Computed values

formula; symmetry; functional; magnetisation μ_0M [T]; electron spin polarisation at ε_F [%]
TiCoNiIr; Pmmm; DFT-r2SCAN; 0.35; -46
FePd6Ag; P4/mmm, No. 123; DFT-r2SCAN; 0.51; -56